Computed values

crystal  case  method  remark  result
amorphous Si₃N₄ surface with 4.3 NH₂ nm⁻² and 4.3 NH nm⁻²  reaction N-H* + HfI4 → N-HfI3* + HI, in-plane cell area 1.16 nm², pressure of the gas 10 Pa  transition-state theory on ωB97M-V//r²SCAN+rVV10  r2SCAN+rVV10 missed its lab check on sticking probabilities; its edge-sharing tetrahedra may be unusually reactive; one patch of a glass that a learned potential made; other bonds change too; the adsorbed by-product has given its proton to another atom; the slab has a lower form  log10 of the reverse rate constant in s⁻¹ (250 °C) 4.6
TiN(100) (clean surface)  reaction WF6 → WF5* + F* at a full inhibitor layer of acetylacetone (enol) (bound by Hacac → C5H7O2* + ½ H2; 3.4 per nm²), less one molecule per cell,, in-plane cell area 1.78 nm², pressure of the gas 10 Pa  transition-state theory on r²SCAN+rVV10  not checked against measurements; from a constrained structure, not a true saddle; the rate leaves out the wait in a deeper state, so may be far too fast; the top may be a constrained point on the way into the layer; with estimated vibrations  log10 of the reverse rate constant in s⁻¹ (400 °C) -7.8; log10 of the reaction probability per collision (400 °C) 0.0
amorphous Al2O3 with 7.2 OH per nm²  reaction OH* + pyrrole → NC4H4* + H2O, 1.11 nm² cell, gas at 10 Pa  transition-state theory on optB88-vdW//r²SCAN+rVV10  r2SCAN+rVV10 missed its lab check on sticking probabilities; one patch of a glass that a learned potential made; other bonds change too; the slab has a lower form  log10 of the reverse rate constant in s⁻¹ (250 °C) 12.4; log10 of the reaction probability per collision (250 °C) -10.4
a-HfO₂ (6.7 OH/nm²)  reaction O-H* + Hf(MeCp)2Me(OMe) → O-Hf(MeCp)2Me* + MeOH (Hf(MeCp)2Me(OMe) = methoxo(methyl)bis(methylcyclopentadienyl)hafnium) at a full inhibitor layer of bis(dimethylamino)dimethylsilane (bound by SiMe2(NMe2)2 + H* → SiC4H12N* + C2H7N; 1.7 per nm²), less one molecule per cell,, in-plane cell area 1.19 nm², pressure of the gas 10 Pa  transition-state theory on rev-vdW-DF2//r²SCAN+rVV10  not checked against measurements; a spectator ligand has slipped on or left its metal; one patch of a glass that a learned potential made; with estimated vibrations  log10 of the reverse rate constant in s⁻¹ (250 °C) 10.7
clean W(110)  reaction HfCp(OMe)3 → C8H13HfO3* + H* (by C-H scission; HfCp(OMe)3 = (cyclopentadienyl)trimethoxohafnium) at a full inhibitor layer of (dimethylamino)trimethylsilane (bound by SiMe3(NMe2) → SiC5H14N* + ½ H2; 2.0 per nm²), less one molecule per cell,, in-plane cell area 1.48 nm², pressure of the gas 10 Pa  transition-state theory on optB88-vdW//r²SCAN+rVV10  not checked against measurements; other bonds change too; with estimated vibrations  log10 of the reverse rate constant in s⁻¹ (250 °C) -8.2
bare Cu(111)  reaction Hf(NO3)4 → HfN4O12* (with its ring open) at a full inhibitor layer of butanethiol (bound by BuSH → C4H9S* + ½ H2; 6.1 per nm²), less one molecule per cell,, 1.48 nm² cell, gas at 10 Pa  transition-state theory on rev-vdW-DF2//r²SCAN+rVV10  not checked against measurements; from a constrained structure, not a true saddle; the inhibitors move aside, over an unknown barrier; the top may be a constrained point on the way into the layer; with estimated vibrations  log10 of the reverse rate constant in s⁻¹ (250 °C) -4.7; log10 of the reaction probability per collision (250 °C) -20.3
clean Mo(110)  reaction MoCl5 → MoCl4* + Cl* at a full inhibitor layer of diethyl sulfide (bound by Et2S → C2H5S* + C2H5*; 2.6 per nm²), less one molecule per cell,, in-plane cell area 1.54 nm², pressure of the gas 10 Pa  transition-state theory on optB88-vdW//r²SCAN+rVV10  not checked against measurements; an unconfirmed saddle; its electronic state is in doubt; the inhibitors move aside, over an unknown barrier; the reference layer relaxed to a lower form; with estimated vibrations  log10 of the reverse rate constant in s⁻¹ (400 °C) 10.7
clean Ru(0001)  reaction Ru(dmbd)(CO)3 → Ru(dmbd)(CO)2* + CO* (Ru(dmbd)(CO)3 = tricarbonyl(2,3-dimethylbutadiene)ruthenium) at a full inhibitor layer of butanal (bound by butanal → C4H7O* + ½ H2; 3.8 per nm²), less one molecule per cell,, in-plane cell area 1.57 nm², pressure of the gas 10 Pa  transition-state theory on r²SCAN+rVV10  not checked against measurements; a higher saddle may lie on the way; an unconfirmed saddle; the inhibitors move aside, over an unknown barrier; the rate leaves out the wait in a deeper state, so may be far too fast; with estimated vibrations  log10 of the reverse rate constant in s⁻¹ (250 °C) 11.6; log10 of the reaction probability per collision (250 °C) 0.0
model native oxide of Cu: Cu₂O(100), bridging OH coverage 5.6 per nm²  reaction O-H* + MoO2Br2 → O-MoO2Br* + HBr, in-plane cell area 1.43 nm², pressure of the gas 10 Pa  transition-state theory on r²SCAN+rVV10  this method missed its lab check on sticking probabilities; the path was followed in a higher electronic state  log10 of the reverse rate constant in s⁻¹ (250 °C) 7.9; log10 of the reaction probability per collision (250 °C) 0.0
methylated amorphous SiO₂ as a model for SiOCH, with 2.8 Si–CH₃ nm⁻² and 1.4 OH nm⁻²  reaction Ru(dmbd)(CO)3 → Ru(dmbd)(CO)2* + CO (Ru(dmbd)(CO)3 = tricarbonyl(2,3-dimethylbutadiene)ruthenium) at a full inhibitor layer of (dimethylamino)trimethylsilane (bound by SiMe3(NMe2) + H* → SiC3H9* + C2H7N; 0.7 per nm²), in-plane cell area 1.45 nm², pressure of the gas 10 Pa  transition-state theory on r²SCAN+rVV10  not checked against measurements; a product has no bond to the surface, and might desorb; from a constrained structure, not a true saddle; one patch of a glass that a learned potential made; the slab may have a lower form; with estimated vibrations  log10 of the reverse rate constant in s⁻¹ (250 °C) 9.9
amorphous Ta2O5 with 4.7 OH per nm²  reaction O-H* + Ru(PhEt)(Et-chd) → O-Ru(PhEt)(Et-chd·H)* (Ru(PhEt)(Et-chd) = (1-ethyl-1,4-cyclohexadiene)(ethylbenzene)ruthenium), 1.27 nm² cell, gas at 10 Pa  transition-state theory on optB88-vdW//r²SCAN+rVV10  r2SCAN+rVV10 missed its lab check on sticking probabilities; a lower path may exist; a structure isn't fully relaxed; one patch of a glass that a learned potential made; the path runs on past a lower product; the slab has a lower form; with estimated vibrations  log10 of the reverse rate constant in s⁻¹ (250 °C) 11.8
wurtzite CoO(0001) with 5.7 bridging OH per nm² (a model of native cobalt oxide)  reaction MoCl5 → MoCl4* + Cl* at a full inhibitor layer of aniline (bound by aniline + OH* → C6H6N* + H2O; 3.6 per nm²), in-plane cell area 1.40 nm², pressure of the gas 10 Pa  transition-state theory on HSE06-D3(BJ)//r²SCAN+rVV10  not checked against measurements; from a constrained structure, not a true saddle; its electronic state is in doubt; other bonds change too; the rate leaves out the wait in a deeper state, so may be far too fast; the top may be a constrained point on the way into the layer; with estimated vibrations  log10 of the reverse rate constant in s⁻¹ (400 °C) -2.0